DFT results

Formula, Symmetry, System, Theory, Lattice constant c [angstrom], Average bond length at the dopant site (2 nearest neighbors) [angstrom], Lattice volume change on a per-atom basis [%]
hexagonal SrTa4O11, "P6_322, hexagonal", "point defect S(O) (site 2 of 3), 1 in 22", HSE06 hybrid DFT, 12.29, 2.353, 3.417